DFT results

Pt₂Ta₂HfS₁₀ (space group P-1, No. 2) | BEEF-vdW | DOS near EF (about ±0.4 eV) 0.296 states/eV per atom